First-principles data

zircon-type hafnium silicate, vacancy-H pair (V_{Hf}–H_{i}), lowest-energy configuration for each charge state by DFT-r2SCAN (remark: not checked against measurements) => lowest of the three principal elastic dipole components, charge -1, Fermi level pinned to the VBM (positive = lattice dilation) -2.3 eV, intermediate principal value of the elastic dipole tensor (positive = expansive) for charge state -1, Fermi level at the VBM 8.8 eV, maximum principal elastic dipole, charge -1, E_F − E_VBM = 0 (positive for expansion) 13.4 eV
HZO in Pc, no. 7, Al-C pair (AlHf–CO), ordered alloy, ground-state structure in each charge state by DFT-HSE06 (remark: the pair may not be bound; not checked against measurements) => lowest of the three principal elastic dipole components, charge -3, Fermi level pinned to the VBM (positive = lattice dilation) 2.3 eV, intermediate principal value of the elastic dipole tensor (positive = expansive) for charge state -3, Fermi level at the VBM 10.4 eV, maximum principal elastic dipole, charge -3, E_F − E_VBM = 0 (positive for expansion) 19.1 eV
diamond cubic Si in Fd-3m, B on Si's site next to interstitial Cr, in its lowest form at each charge by DFT-r2SCAN => lowest of the three principal elastic dipole components, charge +1, Fermi level pinned to the VBM (positive = lattice dilation) -8.5 eV, intermediate principal value of the elastic dipole tensor (positive = expansive) for charge state +1, Fermi level at the VBM -5.0 eV, maximum principal elastic dipole, charge +1, E_F − E_VBM = 0 (positive for expansion) -3.4 eV
corundum (aluminum oxide), Be substitutional on Al (BeAl), lowest-energy configuration for each charge state by DD-r²SCAN (remark: not checked against measurements) => lowest of the three principal elastic dipole components, charge -1, Fermi level pinned to the VBM (positive = lattice dilation) -2.1 eV, intermediate principal value of the elastic dipole tensor (positive = expansive) for charge state -1, Fermi level at the VBM 0.5 eV, maximum principal elastic dipole, charge -1, E_F − E_VBM = 0 (positive for expansion) 0.5 eV
monoclinic HfO2 in P21/c, Fe on Hf's site, in its lowest form at each charge by DFT-r2SCAN (remark: the supercell may bias an open shell's anisotropy; not checked against measurements) => lowest of the three principal elastic dipole components, charge -1, Fermi level pinned to the VBM (positive = lattice dilation) -6.3 eV, intermediate principal value of the elastic dipole tensor (positive = expansive) for charge state -1, Fermi level at the VBM -1.9 eV, maximum principal elastic dipole, charge -1, E_F − E_VBM = 0 (positive for expansion) 0.4 eV
β-silicon carbide, O in an interstitial position (O_{i}), in the lowest-energy configuration along its migration path by DFT-HSE06 (remark: depends on the cell's size; not checked against measurements) => lowest principal value of the force dipole tensor at defect charge q = 0 (positive when it dilates the crystal) 2.7 eV, P_2 (q = 0), elastic dipole tensor eigenvalue with P_1 ≤ P_2 ≤ P_3 (positive for expansion) 5.6 eV, P_1 in the 0 charge state (elastic dipole principal values ordered P_1 ≥ P_2 ≥ P_3, positive for dilatation of the crystal) 35.3 eV
cubic yttria, vacancy-vacancy pair (VO–VO), lowest-energy configuration for each charge state by DFT-HSE06 (remark: the supercell may bias an open shell's anisotropy; not checked against measurements) => lowest of the three principal elastic dipole components, charge -1, Fermi level pinned to the VBM (positive = lattice dilation) 2.5 eV, intermediate principal value of the elastic dipole tensor (positive = expansive) for charge state -1, Fermi level at the VBM 4.6 eV, maximum principal elastic dipole, charge -1, E_F − E_VBM = 0 (positive for expansion) 4.9 eV
monoclinic gallium(III) oxide, B-vacancy pair (BGa–VGa), in the lowest-energy configuration along its migration path by DFT-r2SCAN (remark: a rival form or path lies close; not checked against measurements) => lowest of the three principal elastic dipole components, charge -3, Fermi level pinned to the VBM (positive = lattice dilation) -7.0 eV, intermediate principal value of the elastic dipole tensor (positive = expansive) for charge state -3, Fermi level at the VBM 0.3 eV, maximum principal elastic dipole, charge -3, E_F − E_VBM = 0 (positive for expansion) 10.3 eV
alpha-quartz silica, N in an interstitial position (N_{i}), lowest-energy configuration for each charge state by DD-r²SCAN (remark: the supercell may bias an open shell's anisotropy; not checked against measurements) => lowest principal value of the force dipole tensor at defect charge q = 0 (positive when it dilates the crystal) 0.1 eV, P_2 (q = 0), elastic dipole tensor eigenvalue with P_1 ≤ P_2 ≤ P_3 (positive for expansion) 3.3 eV, P_1 in the 0 charge state (elastic dipole principal values ordered P_1 ≥ P_2 ≥ P_3, positive for dilatation of the crystal) 4.5 eV
diamond (carbon), vanadium at a substitutional site, lowest-energy configuration for each charge state by DD-r²SCAN => lowest of the three principal elastic dipole components, charge +1, Fermi level pinned to the VBM (positive = lattice dilation) 8.9 eV, intermediate principal value of the elastic dipole tensor (positive = expansive) for charge state +1, Fermi level at the VBM 37.7 eV, maximum principal elastic dipole, charge +1, E_F − E_VBM = 0 (positive for expansion) 37.7 eV
FeSi-type cobalt monosilicide, Y substitutional on Co (YCo) by DFT-r2SCAN (remark: not checked against measurements) => algebraically smallest eigenvalue of P_ij, the elastic dipole tensor (positive if the crystal expands) 30.6 eV, second-largest principal component of the elastic dipole tensor (positive if the defect expands the lattice) 30.6 eV, largest principal value of the elastic dipole tensor (positive for lattice expansion) 34.5 eV
IGZO in P2/m, no. 10, S in an interstitial position (S_{i}), no cation disorder, lowest-energy geometry found on the diffusion pathway by DFT-HSE06 (remark: a rival form or path lies close; not checked against measurements) => lowest of the three principal elastic dipole components, charge +2, Fermi level pinned to the VBM (positive = lattice dilation) 15.6 eV, intermediate principal value of the elastic dipole tensor (positive = expansive) for charge state +2, Fermi level at the VBM 22.8 eV, maximum principal elastic dipole, charge +2, E_F − E_VBM = 0 (positive for expansion) 30.2 eV
bixbyite indium(III) oxide in Ia-3, no. 206, N in an interstitial position (N_{i}), in the lowest-energy configuration along its migration path by DFT-HSE06 (remark: a rival form or path lies close; not checked against measurements) => lowest of the three principal elastic dipole components, charge +3, Fermi level pinned to the VBM (positive = lattice dilation) 16.3 eV, intermediate principal value of the elastic dipole tensor (positive = expansive) for charge state +3, Fermi level at the VBM 19.4 eV, maximum principal elastic dipole, charge +3, E_F − E_VBM = 0 (positive for expansion) 21.4 eV
hexagonal lanthana in P-3m1, no. 164, Sb substitutional on La (SbLa), lowest-energy configuration for each charge state by DFT-HSE06 (remark: not checked against measurements) => lowest of the three principal elastic dipole components, charge +2, Fermi level pinned to the VBM (positive = lattice dilation) -4.6 eV, intermediate principal value of the elastic dipole tensor (positive = expansive) for charge state +2, Fermi level at the VBM -4.4 eV, maximum principal elastic dipole, charge +2, E_F − E_VBM = 0 (positive for expansion) 4.7 eV
beta-silicon nitride, H in an interstitial position (H_{i}), in the lowest-energy configuration along its migration path by DFT-r2SCAN (remark: not checked against measurements) => lowest of the three principal elastic dipole components, charge -1, Fermi level pinned to the VBM (positive = lattice dilation) 2.9 eV, intermediate principal value of the elastic dipole tensor (positive = expansive) for charge state -1, Fermi level at the VBM 5.0 eV, maximum principal elastic dipole, charge -1, E_F − E_VBM = 0 (positive for expansion) 12.4 eV
aluminum nitride, Pd substitutional on Al (PdAl), lowest-energy configuration for each charge state by DFT-HSE06 (remark: not checked against measurements) => lowest principal value of the force dipole tensor at defect charge q = 0 (positive when it dilates the crystal) 8.9 eV, P_2 (q = 0), elastic dipole tensor eigenvalue with P_1 ≤ P_2 ≤ P_3 (positive for expansion) 8.9 eV, P_1 in the 0 charge state (elastic dipole principal values ordered P_1 ≥ P_2 ≥ P_3, positive for dilatation of the crystal) 9.7 eV
gallium phosphide, Mn substitutional on Ga (MnGa), lowest-energy configuration for each charge state by DFT-r2SCAN (remark: not checked against measurements) => lowest principal value of the force dipole tensor at defect charge q = 0 (positive when it dilates the crystal) -2.9 eV, P_2 (q = 0), elastic dipole tensor eigenvalue with P_1 ≤ P_2 ≤ P_3 (positive for expansion) 2.4 eV, P_1 in the 0 charge state (elastic dipole principal values ordered P_1 ≥ P_2 ≥ P_3, positive for dilatation of the crystal) 2.4 eV
aluminum arsenide, N in an interstitial position (N_{i}), in the lowest-energy configuration along its migration path by DFT-r2SCAN (remark: not checked against measurements) => lowest of the three principal elastic dipole components, charge -1, Fermi level pinned to the VBM (positive = lattice dilation) 1.0 eV, intermediate principal value of the elastic dipole tensor (positive = expansive) for charge state -1, Fermi level at the VBM 3.9 eV, maximum principal elastic dipole, charge -1, E_F − E_VBM = 0 (positive for expansion) 8.5 eV
gallium nitride, B-vacancy pair (BGa–VGa), in the lowest-energy configuration along its migration path by DFT-HSE06 (remark: a rival form or path lies close; not checked against measurements) => lowest of the three principal elastic dipole components, charge -3, Fermi level pinned to the VBM (positive = lattice dilation) -14.8 eV, intermediate principal value of the elastic dipole tensor (positive = expansive) for charge state -3, Fermi level at the VBM -8.2 eV, maximum principal elastic dipole, charge -3, E_F − E_VBM = 0 (positive for expansion) -7.4 eV
monoclinic zirconium dioxide, Mn in an interstitial position (Mn_{i}), in the lowest-energy configuration along its migration path by DFT-r2SCAN (remark: a rival form or path lies close; the supercell may bias an open shell's anisotropy; not checked against measurements) => lowest of the three principal elastic dipole components, charge +3, Fermi level pinned to the VBM (positive = lattice dilation) -0.1 eV, intermediate principal value of the elastic dipole tensor (positive = expansive) for charge state +3, Fermi level at the VBM 11.7 eV, maximum principal elastic dipole, charge +3, E_F − E_VBM = 0 (positive for expansion) 18.2 eV
Mo in Im-3m, Mg on Mo's site next to a vacancy of Mo, in the lowest form on its migration path by DFT-PBEsol (remark: a rival form or path lies close; this method missed its lab check) => algebraically smallest eigenvalue of P_ij, the elastic dipole tensor (positive if the crystal expands) -10.6 eV, second-largest principal component of the elastic dipole tensor (positive if the defect expands the lattice) -6.4 eV, largest principal value of the elastic dipole tensor (positive for lattice expansion) -6.4 eV
L12 scandium trialuminide, Y substitutional on Al (YAl) by RPBE (remark: not checked against measurements) => algebraically smallest eigenvalue of P_ij, the elastic dipole tensor (positive if the crystal expands) 10.5 eV, second-largest principal component of the elastic dipole tensor (positive if the defect expands the lattice) 11.3 eV, largest principal value of the elastic dipole tensor (positive for lattice expansion) 11.3 eV
zinc oxide, Zn-site vacancy (VZn), lowest-energy configuration for each charge state by DFT-HSE06 (remark: not checked against measurements) => lowest of the three principal elastic dipole components, charge -2, Fermi level pinned to the VBM (positive = lattice dilation) 1.8 eV, intermediate principal value of the elastic dipole tensor (positive = expansive) for charge state -2, Fermi level at the VBM 2.1 eV, maximum principal elastic dipole, charge -2, E_F − E_VBM = 0 (positive for expansion) 2.1 eV
magnesium oxide, Cl in an interstitial position (Cl_{i}), in the lowest-energy configuration along its migration path by DFT-HSE06 (remark: not checked against measurements) => lowest of the three principal elastic dipole components, charge +1, Fermi level pinned to the VBM (positive = lattice dilation) 23.4 eV, intermediate principal value of the elastic dipole tensor (positive = expansive) for charge state +1, Fermi level at the VBM 25.4 eV, maximum principal elastic dipole, charge +1, E_F − E_VBM = 0 (positive for expansion) 36.7 eV
ruthenium, Pd-vacancy pair (PdRu–VRu), in the lowest-energy configuration along its migration path by DFT-r2SCAN (remark: a rival form or path lies close; the same calculation in PBEsol missed its lab check) => algebraically smallest eigenvalue of P_ij, the elastic dipole tensor (positive if the crystal expands) -6.7 eV, second-largest principal component of the elastic dipole tensor (positive if the defect expands the lattice) -6.0 eV, largest principal value of the elastic dipole tensor (positive for lattice expansion) -5.4 eV